Computed values

When a surface O atom (bonded to 2 Hf, and to Hf of the adsorbate; level with the adsorbate-free surface's top heavy atom) beside intact adsorbed HfCl4 on bare monoclinic HfO2(-111) (coverage 0.76 per nm²) is calculated with r2SCAN ΔSCF on r2SCAN+rVV10 geometries (remark: its lab check passed, but had no case like this; partly dissociated, with a bond stretched by over 18%), the binding energy Eb of the oxygen 1s level with respect to the vacuum level of the surface without adsorbates (calibrated to one measured line) is 535.63 eV, the O 1s binding energy shift relative to the substrate peak is 0.15 eV, the O 1s BE shift from the substrate line (initial-state part only) is 0.08 eV and the final-state contribution to the O 1s core-level shift relative to the substrate peak is 0.07 eV. We ran CCSD(T)//ωB97X-D3(BJ) on dissociative electron capture by gaseous LuF3 to give LuF2 + F⁻ (remark: not checked against measurements) and found that its thermodynamic threshold (T = 0 K) is 3.13 eV. We ran HSE06 (relaxed in HSE06) on H interstitial in amorphous In-Ga-O (In:Ga = 1:5) (realization no. 8 of the 180-atom cell) (remark: a learned potential made the glass; the activation energy is too high, to judge by measurements) and found that its migration energy for long-range transport measured from the global-minimum site, charge state +1 is 1.35 eV. When the reaction Ti(N(CH3)2)3(NH3)(Cp)* → Ti(N(CH3)2)3(Cp)* + NH3* on N/Ti-terminated TiN(100) is calculated with rev-vdW-DF2 (remark: this method puts whole depositions too far uphill), the reaction energy relative to isolated adsorbed species, without coadsorbate interactions is 0.00 eV. We ran optB88-vdW//rev-vdW-DF2 on Ta(N(CH3)2)5 adsorbed on the Si-terminated TaSi2(10-12) surface (remark: the same calculation in rev-vdW-DF2 missed its lab check) and found that its adsorption energy (negative values indicate binding) is -1.19 eV and its formation energy w.r.t. Ta(s) + CH4(g) + NH3(g) + H2(g) is 6.84 eV. When gaseous TiCl3(NH3)⁻ (triplet, anion of: amminetrichlorotitanium) is calculated with ωB97X-D3(BJ), the ZPVE is 1.110 eV, the lowest harmonic vibrational frequency is 38 cm⁻¹ and the max. harmonic vib. freq. is 3629 cm⁻¹. We ran PBEsol on cluster of 2 Pt atoms on Al(111) (not reacted with the substrate) (remark: the same calculation in r2SCAN+rVV10 missed its lab check) and found that its energy of the heaped or upright form less the flat-lying form is 3.90 eV. When H at an interstitial site in amorphous In-Ga-Zn oxide (In:Ga:Zn = 10:1:1 at. ratio) is calculated with HSE06 (relaxed in HSE06) (remark: a learned potential made the glass; not checked against measurements; the RPA puts such levels lower in energy; some of its traps are shallow in r2SCAN, and may ionise in a larger cell), the SD of the (+1/-1) CTL over sites, with any downhill hop taken in both charge states is 0.25 eV. When pseudomorphic Ag on Zr(0001) (1 monolayer) is calculated with r2SCAN+rVV10 (remark: the slab's magnetism may be an artefact), the work function Φ is 3.52 eV, the minimum interatomic distance between the first monolayer and substrate Zr is 2.94 Å, the absolute Hirshfeld spin moment per atom of the top layer is 0.00 μB and the d-band center of the top layer relative to the Fermi level is -4.66 eV. When H at an interstitial site in amorphous In-Ga-Zn oxide (In:Ga:Zn = 1:1:2 at. ratio) (realization no. 7 of the 162-atom cell) is calculated with HSE06 (remark: a learned potential made the glass; the activation energy is too high, to judge by measurements; corrected for the glass's own relaxation), the migration energy for long-range transport measured from the global-minimum site, charge state +1 is 1.30 eV. We ran r2SCAN+rVV10 on a shorted capacitor of wurtzite Al0.67Sc0.33N (0001) between Ta(110) electrodes (8 cation planes thick, ordered alloy with zigzag chains of the rarer cation, bcc Ta strained to fit the film, single domain, planes counted from the interface that the polarization points away from) (remark: not checked against measurements; the electrode is strained by up to 5.2%; an interface reacted) and found that its average cation charge from Bader analysis in cation layer 1 is 1.85 e, its average cation charge from Bader analysis in cation layer 2 is 2.22 e, its average cation charge from Bader analysis in cation layer 3 is 2.23 e, its average cation charge from Bader analysis in cation layer 4 is 2.22 e, its average cation charge from Bader analysis in cation layer 5 is 2.22 e and its average cation charge from Bader analysis in cation layer 6 is 2.22 e. We ran RPBE on rescaled r2SCAN geometries on an unsupported Ø 0.81 nm nanowire with [111] axial orientation, made of ruthenium monoaluminide [Pm-3m] (periodic Al10Ru10 cell of 20 atoms, current parallel to the wire, at 300 K) (remark: not checked against measurements; functionals differ widely on its moments) and found that its Sharvin conductance is 2.99 G₀, its ballistic conductance per unit area is 0.441 ×10¹⁵ S/m², its specific ballistic conductance (G/A) divided by its bulk value is 0.326, its conductivity relative to bulk at the same constant relaxation time is 0.112 and its percentage of ballistic conductance from the spin channel that dominates transport is 50 %. We ran transition-state theory on HSE06-D3(BJ)//r2SCAN+rVV10 on the reaction RuCpEt(CO)2 → RuC9H10O2* (in which the surface's Si-N bond parts; RuCpEt(CO)2 = dicarbonyl(cyclopentadienyl)(ethyl)ruthenium) at a full inhibitor layer of acetic acid (bound by AcOH + NH2* → C2H3O2* + NH3; 4.3 per nm²) on amorphous Si3N4 with 4.3 NH2 and 4.3 NH per nm² (1.16 nm² cell, gas at 10 Pa) (remark: not checked against measurements; its edge-sharing tetrahedra may be unusually reactive; one patch of a glass that a learned potential made; the slab has a lower form; with estimated vibrations) and found that its Arrhenius activation energy at 250 °C, relative to the adsorbed state is 1.70 eV, its log10 of the rate constant from the adsorbed state in s⁻¹ at 250 °C is -6.1, its log10 of the reverse rate constant in s⁻¹ at 250 °C is -1.3 and its log10(forward TOF / s⁻¹) at 250 °C, without the back reaction is -12.9. When Lu5Ni2In4 [Pbam] (r2SCAN-relaxed structure, c < a < b) is calculated with PBEsol + Boltzmann transport with a constant mean free path (remark: not checked against measurements), the transverse ordinary magnetoresistance Δρ/ρ0 (three-axis mean, B × mean free path = 100 T·nm) is 2.8 %, the transverse ordinary magnetoresistance Δρ/ρ0 (three-axis mean, B × mean free path = 1000 T·nm) is 54 %, the longitudinal orbital magnetoresistance Δρ/ρ at Bℓ = 100 T nm, averaged over three axes is 1.3 % and the longitudinal orbital magnetoresistance Δρ/ρ at Bℓ = 1000 T nm, averaged over three axes is 18 %. We ran r2SCAN+rVV10//rev-vdW-DF2 on the HCl* + O* → OH* + Cl* step on the Al-terminated (110) facet of Al3Ti (remark: the same calculation in rev-vdW-DF2 missed its lab check; a lower minimum lies just before the saddle; no saddle was found on the path; the top lies below the separated reactants or products) and found that its peak energy of the proposed reaction pathway with respect to the separately adsorbed reactants is -0.13 eV. When the aqueous [Si(OH)3(H2O)2]⁺ ion (trigonal bipyramid, spin singlet) is calculated with B3LYP-D4/C-PCM with no outer waters, the bond distance d(O–H) for the H with the most positive atomic charge is 0.974 Å, the E_ZPE is 250.1 kJ/mol and the coordination number of Si is 5. We ran ωB97M-V/SMD//B3LYP-D4 with no outer waters on the [MoO2(O2)2]²⁻ anion in water (roughly pentagonal pyramidal, singlet, ligand bound by 4 O; ligand, in any protonation state: peroxide) and found that its lowest Wiberg bond order from Mo to the ligand's O is 0.48, its highest Wiberg bond order from Mo to the ligand's O is 0.67 and its Mo–O(oxo) Wiberg bond order is 1.48. When gaseous Al(C5Me5)Me2 (name: dimethyl(pentamethylcyclopentadienyl)aluminium) is calculated with r2SCAN-D4//ωB97X-D3(BJ) (remark: not checked against measurements; the ion is at best metastable), the adiabatic electron affinity including structural rearrangement of the anion is -0.02 eV and the E(neutral) − E(anion) at the rearranged anion geometry is 1.07 eV. When ferroelectric orthorhombic (Pca2_1) HfO2 with 1.56% uncompensated oxygen vacancies (per O site) (Hf32O63 supercell, zero stress) is calculated with HSE06 (remark: not checked against measurements), the computed band gap (counting any defect levels) is 2.7 eV. When the aqueous cleavage of the Al-N bond of Al(OH)2(H2O)-NHAl(OH)2(H2O) (a cluster model of AlN) by HF2⁻ with NH4⁺ (3 further explicit waters, etchant at 1 mol/L, its parts already together, a path on which the metal first binds the new group) is calculated with PBE0-D3(BJ)/SMD//B3LYP-D4 (remark: this method missed its lab check; includes the metal's uptake of water; the metal may hold too few waters; forms with a further bridge, which can be much lower, were left out), the relative Gibbs energy of the pre-reactive complex (25 °C, separated reactants as zero) is -9.3 kJ/mol, the relative Gibbs energy of TS1 (Al-F bond forming and H transfer, 25 °C, separated reactants taken as zero) is 9.6 kJ/mol, the free-energy difference at 25 °C (first intermediate, with the bond intact and a non-water entering group attached to the metal, minus separated reactants) is -38.4 kJ/mol, the relative free energy of TS2 at 25 °C (Al-F bond formation, separated reactants taken as zero) is -5.1 kJ/mol, the G(INT2) − G(separated reactants) at 25 °C (bond intact, new non-aqua ligand on the metal) is -54.7 kJ/mol and the TS3 free energy vs. free reactants (Al-N bond rupture, 25 °C) is -14.9 kJ/mol. We ran detailed balance with unit sticking on r2SCAN+rVV10//rev-vdW-DF2 on C2H4 adsorbed on Si-terminated NbSi2(10-12) (remark: the same calculation in rev-vdW-DF2 missed its lab check on binding energies) and found that its base-10 logarithm of the desorption rate constant in s⁻¹ at 200 °C is 3.2, its base-10 logarithm of the desorption rate constant in s⁻¹ at 300 °C is 5.7 and its base-10 logarithm of the desorption rate constant in s⁻¹ at 400 °C is 7.3. When a tin–aluminum defect pair (Sn_Zn–Al_Zn) in B4 zinc monoxide (charge +1, atom: Sn with 4 O at 2.11 to 2.39 Å, part of the defect) is calculated with r2SCAN ΔSCF (remark: such values missed their lab check, which had only other elements), the Sn 3d BE shift referenced to the tin-on-zinc defect with charge +2 is -1.93 eV, the initial-state component of the Sn 3d XPS chemical shift, referenced to tin substituting for zinc in the +2 charge state is -1.46 eV and the final-state contribution to the Sn 3d core-level shift relative to Sn on the Zn site in charge state +2 is -0.47 eV. We ran transition-state theory on optB88-vdW//r2SCAN+rVV10 on the reaction OH* + aniline → NHPh* + H2O on amorphous Si2N2O functionalized with NH2 at 1.7/nm², OH at 3.4/nm² and NH at 3.4/nm² (cell footprint 1.18 nm², gas pressure set to 10 Pa) (remark: r2SCAN+rVV10 missed its lab check on sticking probabilities; its edge-sharing tetrahedra may be unusually reactive; one patch of a glass that a learned potential made; the slab has a lower form; with estimated vibrations) and found that its log10 of the rate constant from the adsorbed state in s⁻¹ at 250 °C is -3.5. We ran ωB97M-V//ωB97X-D3(BJ) on the gas-phase dissociative ionization e⁻ + CoCp(CO)2 → CoCp(CO)⁺ + CO + 2 e⁻ (remark: not checked against measurements; unsure, as CCSD(T) disagrees; the double hybrid and the other functionals disagree; a ground state's spin is unsure) and found that its thermodynamic threshold (T = 0 K) is 8.30 eV.